Task: estimate the DFT (r2SCAN) result for BaAlGaO4 (P1) (remark: doubtful: the cell and its end members may not have kept one structure).
Answer: mixing energy relative to BaAl2O4 and BaGa2O4 in the C2 structure 6.231 meV/atom